With HSE06, we obtain for a C vacancy near the SiO2/4H-SiC interface on the polar faces (model 3) (0.7 Å into the 4H-SiC from interface 2, the C face, (000-1), of 4H-SiC against SiO2, at a site bonded to 4 Si, Fermi level at the VBM of 4H-SiC, against graphite) (remark: one site in one model; the defect moves or rebonds away from this site; includes a wider rearrangement of the stack; not checked against measurements) a formation energy (q = 0) of 2.07 eV.
With rev-vdW-DF2, we obtain for NH2 adsorbed on the Mo(321) surface precovered with 3.6 × 10^14 N(CH3)2/cm² (surface cell area 1.11 nm²) (remark: this method missed its lab check on clean surfaces) a formation energy ΔEf with respect to gaseous NH3 and H2 of -1.21 eV and a ΔΔE_ads vs. clean surface (positive = weaker binding) of 0.51 eV.
With rev-vdW-DF2, we obtain for NH2NH adsorbed on Ir(111) precovered with 1.9 (EtCp) per nm² (1.61 nm² cell) (remark: this method missed its lab check on clean surfaces) a formation energy ΔEf with respect to gaseous NH3 and H2 of 0.86 eV.
With r2SCAN+rVV10//rev-vdW-DF2, we obtain for SiH2I on the Si-terminated PtSi(011) surface (axes b < a < c) with a precoverage of 6.3 I per nm² (surface cell area 1.58 nm²) (remark: the same calculation in rev-vdW-DF2 missed its lab check on clean surfaces; the surface itself rearranges) a formation energy (gas-phase references: SiH4, HI, H2) of -0.53 eV and a ΔΔE_ads vs. clean surface (positive = weaker binding) of 1.45 eV.